DFT results

- Cs2Se3(1 0 0) slab (space group Cmc2_1, No. 36), 8.1 Å thin film: PBEsol computed band gap 1.05 eV